Simulation summary

DFT (r2SCAN) run on amorphous Ga-Zn oxide (Ga:Zn = 5:1), O atom (neighbours Ga at 1.90 Å (which has 3 O), Ga at 1.92 Å (4 O), Ga at 1.95 Å (5 O); 6.61 Å from the defect) at an O vacancy (charge +1; the missing O was bonded to 4 Ga; nearest metals Ga at 1.8 Å, Ga at 2.0 Å, Ga at 2.2 Å, Ga at 2.4 Å and Ga at 3.0 Å) (remark: not checked against measurements; a learned potential made the glass; this form is never the stable one in HSE06) finished: ¹⁷O a_iso = -94.0 MHz, principal value of A(¹⁷O) with the smallest magnitude = -82.0 MHz, intermediate-magnitude principal component of the oxygen-17 hyperfine interaction = -82.0 MHz, largest-magnitude principal value of the ¹⁷O hyperfine tensor = -119 MHz